First-principles data

formula  space group  system  method  result
LaFeTeO6  P-31c, trigonal  temperature: 300  Boltzmann equation in PET-OMat, on a structure that the potential relaxed and DFT didn't  mean frequency-normalised phonon linewidth at 300 K from MLIP-based Boltzmann transport 1.47 %; fractional contribution of the wave-like channel to κ_ph at T = 300 K from the BTE using a machine-learning potential (MLP) 4.90 %; relative contribution of four-phonon processes to the scattering of heat-carrying modes at 300 K, from the Boltzmann transport equation with a machine-learned potential 4.7 %; phonon MFP at 50% of cumulative κ_L at 300 K from the Boltzmann transport equation with an MLIP 23.2 nm
Ti2VO5  C2/c, monoclinic  temperature: 300  Boltzmann equation in PET-OMat, on a structure that the potential relaxed and DFT didn't  mean frequency-normalised phonon linewidth at 300 K from MLIP-based Boltzmann transport 2.64 %; fractional contribution of the wave-like channel to κ_ph at T = 300 K from the BTE using a machine-learning potential (MLP) 9.67 %; relative contribution of four-phonon processes to the scattering of heat-carrying modes at 300 K, from the Boltzmann transport equation with a machine-learned potential 6.5 %; phonon MFP at 50% of cumulative κ_L at 300 K from the Boltzmann transport equation with an MLIP 34.1 nm
CaO3  Aea2, orthorhombic  temperature: 300  Boltzmann equation in PET-MAD, on a structure that the potential relaxed and DFT didn't  mean frequency-normalised phonon linewidth at 300 K from MLIP-based Boltzmann transport 12.84 %
Li2Cr2TiO6  C2/m, monoclinic  temperature: 300  Boltzmann equation in PET-OMat, on a structure that the potential relaxed and DFT didn't  mean frequency-normalised phonon linewidth at 300 K from MLIP-based Boltzmann transport 8.25 %
Mg2GaCr3S8  R-3m, rhombohedral  temperature: 300  Boltzmann equation in PET-OMat, on a structure that the potential relaxed and DFT didn't  mean frequency-normalised phonon linewidth at 300 K from MLIP-based Boltzmann transport 1.09 %; fractional contribution of the wave-like channel to κ_ph at T = 300 K from the BTE using a machine-learning potential (MLP) 3.99 %; relative contribution of four-phonon processes to the scattering of heat-carrying modes at 300 K, from the Boltzmann transport equation with a machine-learned potential 5.5 %; phonon MFP at 50% of cumulative κ_L at 300 K from the Boltzmann transport equation with an MLIP 84.2 nm
ZnIn2SnSb4  I-42m  temperature: 300, grain: 20  Boltzmann equation in PET-MAD, on a structure that the potential relaxed and DFT didn't  mean frequency-normalised phonon linewidth at 300 K from MLIP-based Boltzmann transport 0.87 %; fractional contribution of the wave-like channel to κ_ph at T = 300 K from the BTE using a machine-learning potential (MLP) 0.85 %; relative contribution of four-phonon processes to the scattering of heat-carrying modes at 300 K, from the Boltzmann transport equation with a machine-learned potential 14.9 %; phonon MFP at 50% of cumulative κ_L at 300 K from the Boltzmann transport equation with an MLIP 200.2 nm
Bi6NpO12  R-3, rhombohedral  temperature: 300, grain: 50  Boltzmann equation in PET-OMat, on a structure that the potential relaxed and DFT didn't  mean frequency-normalised phonon linewidth at 300 K from MLIP-based Boltzmann transport 6.84 %; fractional contribution of the wave-like channel to κ_ph at T = 300 K from the BTE using a machine-learning potential (MLP) 37.14 %; relative contribution of four-phonon processes to the scattering of heat-carrying modes at 300 K, from the Boltzmann transport equation with a machine-learned potential 17.0 %; phonon MFP at 50% of cumulative κ_L at 300 K from the Boltzmann transport equation with an MLIP 10.9 nm
double perovskite Ba2NiMoO6  Fm-3m, cubic  temperature: 300  Boltzmann equation in PET-OMat, on a structure that the potential relaxed and DFT didn't  mean frequency-normalised phonon linewidth at 300 K from MLIP-based Boltzmann transport 1.67 %; fractional contribution of the wave-like channel to κ_ph at T = 300 K from the BTE using a machine-learning potential (MLP) 5.01 %; relative contribution of four-phonon processes to the scattering of heat-carrying modes at 300 K, from the Boltzmann transport equation with a machine-learned potential 7.6 %; phonon MFP at 50% of cumulative κ_L at 300 K from the Boltzmann transport equation with an MLIP 24.5 nm
Sc2GeTe4  C2/m, monoclinic  temperature: 300  Boltzmann equation in PET-MAD, on a structure that the potential relaxed and DFT didn't  mean frequency-normalised phonon linewidth at 300 K from MLIP-based Boltzmann transport 27.07 %
Gd3YO6  R-3, rhombohedral  temperature: 300  Boltzmann equation in PET-OMat, on a structure that the potential relaxed and DFT didn't  mean frequency-normalised phonon linewidth at 300 K from MLIP-based Boltzmann transport 2.13 %; fractional contribution of the wave-like channel to κ_ph at T = 300 K from the BTE using a machine-learning potential (MLP) 5.66 %; relative contribution of four-phonon processes to the scattering of heat-carrying modes at 300 K, from the Boltzmann transport equation with a machine-learned potential 2.9 %; phonon MFP at 50% of cumulative κ_L at 300 K from the Boltzmann transport equation with an MLIP 79.4 nm
GdAuTe2  P-421m  temperature: 300  Boltzmann equation in PET-OMat, on a structure that the potential relaxed and DFT didn't  mean frequency-normalised phonon linewidth at 300 K from MLIP-based Boltzmann transport 19.41 %
CoMnV4O12  C2/m, monoclinic  temperature: 300  Boltzmann equation in PET-OMat, on a structure that the potential relaxed and DFT didn't  mean frequency-normalised phonon linewidth at 300 K from MLIP-based Boltzmann transport 10.81 %
EuGd2Te4  Pnma, orthorhombic  temperature: 300  Boltzmann equation in PET-OMat, on a structure that the potential relaxed and DFT didn't  mean frequency-normalised phonon linewidth at 300 K from MLIP-based Boltzmann transport 3.51 %; fractional contribution of the wave-like channel to κ_ph at T = 300 K from the BTE using a machine-learning potential (MLP) 28.16 %; relative contribution of four-phonon processes to the scattering of heat-carrying modes at 300 K, from the Boltzmann transport equation with a machine-learned potential 16.0 %; phonon MFP at 50% of cumulative κ_L at 300 K from the Boltzmann transport equation with an MLIP 6.6 nm
AgZn2InPo4  I-42m  temperature: 300  Boltzmann equation in PET-MAD, on a structure that the potential relaxed and DFT didn't  mean frequency-normalised phonon linewidth at 300 K from MLIP-based Boltzmann transport 1.40 %; fractional contribution of the wave-like channel to κ_ph at T = 300 K from the BTE using a machine-learning potential (MLP) 1.00 %; relative contribution of four-phonon processes to the scattering of heat-carrying modes at 300 K, from the Boltzmann transport equation with a machine-learned potential 22.0 %; phonon MFP at 50% of cumulative κ_L at 300 K from the Boltzmann transport equation with an MLIP 128.1 nm
Sr7Pb3N2  Pmna, orthorhombic  temperature: 300  Boltzmann equation in PET-MAD, on a structure that the potential relaxed and DFT didn't  mean frequency-normalised phonon linewidth at 300 K from MLIP-based Boltzmann transport 2.64 %; relative contribution of four-phonon processes to the scattering of heat-carrying modes at 300 K, from the Boltzmann transport equation with a machine-learned potential 10.9 %; phonon MFP at 50% of cumulative κ_L at 300 K from the Boltzmann transport equation with an MLIP 10.6 nm